Computed values

Compound & Symmetry & Theory & Volume [Å³/atom] \\
\hline
CaSc$_2$ZrO$_6$ & P4/mmm & PBEsol & 12.2 \\